First-principles data

nickel monoaluminide (NiAl) (Pm3̄m, No. 221), fully relaxed (001)[100] shear deformation by r2SCAN meta-GGA (remark: past the first instability in r2SCAN) => strain normal to the plane (at 19.2% shear strain) 6.2 %, strain normal to the plane (at 21% shear strain) 9.9 %, strain normal to the plane (at 22.3% shear strain) 12.6 %, strain normal to the plane (at 24.5% shear strain) 17.0 %, strain normal to the plane (at 28% shear strain) 21.9 %